First-principles data

Q: What does PBEsol+DMFT give for Rh₂HfP₂ (P3̄m1, no. 164)?
A: The highest long-lived on-site d-electron moment in the paramagnetic (PM) phase is 0.044 μ_B, the largest instantaneous d-electron local moment is 1.195 μ_B and the quasi-particle mass in units of the bare band mass is 1.056.

Task: estimate the PET-OMAD-S (machine-learned potential) result for NbPd4 (I4/m).
Answer: isotropic shear modulus μ (Hill approximation) 73.84 GPa, Hill Young's modulus E_H 197.6 GPa, elastic stiffness coefficient c11 283.3 GPa, elastic stiffness coefficient c12 146.1 GPa, elastic stiffness coefficient c13 174.8 GPa and elastic stiffness coefficient c33 274.4 GPa